G0W0@ωB97X-D3(BJ)//ωB97X-D3(BJ) gives gaseous Cr(OH)2 (name: dihydroxochromium) (remark: not checked against measurements) an electron binding energy of occupied level 13, numbered downward from the highest with degenerate levels taken together of 29.9 eV.

ωB97M-V/C-PCM//B3LYP-D4 gives HF attack on a SiF$_{3}$-OSiH$_{3}$ cluster representing SiO$_{2}$ with Si–O bond rupture in aqueous medium (1 additional explicit water molecule(s), etchant 1 mol/L, associative pathway) (remark: this method missed its lab check) an effective activation Gibbs energy at 25 °C (maximum rise above the lowest preceding minimum, reactants included) of 82.8 kJ mol⁻¹ and a log10 of the pseudo-first-order Eyring rate constant per bond in s⁻¹ at 25 °C and 1 mol/L etchant of -1.7.

HISS predicts that a boron dopant on a silicon site complexed with a carbon dopant on a nitrogen site in beta-Si$_{3}$N$_{4}$ (on N bonded to 3 Si at 1.74 Å on average, magnetization 1 μB per cell at charge -1 and 0 μB per cell at charge -2, not the lowest-energy form at charge -1) (remark: the pair isn't bound at some charges; such values missed their lab check) has a vertical optical emission energy, conduction band to defect, charge -1 before capture of 2.07 eV, a vertical photoionization energy for electron emission from charge state -2 of 3.75 eV, a photon energy of vertical emission on hole capture at charge -2, if radiative of 2.88 eV and a vertical photoionization energy for hole emission from charge state -1 of 4.55 eV.

DFT-r2SCAN predicts that Si on Ga's site with added H near the interface of Si3N4 on the polar faces of GaN (5.9 Å inside GaN from interface 1, Si$_{3}$N$_{4}$/GaN on the (0001) Ga face) (remark: one site in one model; the passivant doesn't stay bonded at the defect; this method missed its lab check) has a N-H bond distance, charge state +2 of 1.014 Å, a harmonic N-H stretching-mode wavenumber (q = +2) of 3483 1/cm, an anharmonically corrected N-H stretching frequency, q = +2 of 3329 1/cm, a harmonic ω(N-D) at charge state +2 of 2545 1/cm and an anharmonic N-D stretch wavenumber at charge state +2 of 2462 1/cm.